crystal  system  theory  remark  result
bare C54-TiSi2(001)  reaction Mo(PhEt)2 → C16H19Mo* + H* (by C-H scission; Mo(PhEt)2 = bis(ethylbenzene)molybdenum), 1.57 nm² cell, gas at 10 Pa  transition-state theory on r²SCAN+rVV10  this method missed its lab check on sticking probabilities; a higher saddle may lie on the way; crowded by its periodic images; the slab has a lower form  log10(k_−1/s⁻¹) for the reverse step at 250 °C 7.4
methylated a-SiO2 slab modeling SiOCH, bearing 2.8 Si-CH3 groups and 1.4 OH groups per nm²  bis(N,N'-diisopropylacetamidinato)manganese adsorbed, surface cell area 1.45 nm²  transition-state theory on HSE06-D3(BJ)//r²SCAN+rVV10  not checked against measurements; one patch of a glass that a learned potential made; the slab may have a lower form  k_B T² d ln k_des/dT for molecular desorption at 250 °C 1.13 eV; base-10 logarithm of the rate constant for desorption of the intact molecule in s⁻¹ at 150 °C 6.5; base-10 logarithm of the rate constant for desorption of the intact molecule in s⁻¹ at 250 °C 9.1; base-10 logarithm of the rate constant for desorption of the intact molecule in s⁻¹ at 350 °C 10.9; base-10 logarithm of the rate constant for desorption of the intact molecule in s⁻¹ at 450 °C 12.1
Ru(0001) (clean surface)  tris(acetylacetonato)rhodium adsorbed on a full inhibitor layer of aniline (bound by aniline → C6H6N* + ½ H2; 1.9 per nm²), surface cell area 1.57 nm²  rev-vdW-DF2//r²SCAN+rVV10  not checked against measurements  molecular E_ads, negative for exothermic adsorption -0.83 eV
amorphous MoO3 with 4.1 OH per nm² (a model of molybdenum's native oxide), carrying the product of Mo(MeCp)(CO)2(NO) → Mo(MeCp)(CO)(NO)* + CO  reaction Mo(MeCp)(CO)(NO)* + H2 → MoH(CO)(NO)* + MeCpH, 10 Pa gas pressure, 1.46 nm² cell  transition-state theory on HSE06-D3(BJ)//r²SCAN+rVV10  not checked against measurements; a higher saddle may lie on the way; a lower path may exist; a spin crossing wasn't calculated; its electronic state is in doubt; one patch of a glass that a learned potential made; the precursor's own reaction is doubtful  activation energy of the reaction from the adsorbed state, from the local Arrhenius slope at 250 °C 1.53 eV; log10 of the rate constant from the adsorbed state in s⁻¹ at 250 °C -3.2; log10(k_−1/s⁻¹) for the reverse step at 250 °C 1.9; log10 of the reaction probability per surface collision at 250 °C -16.1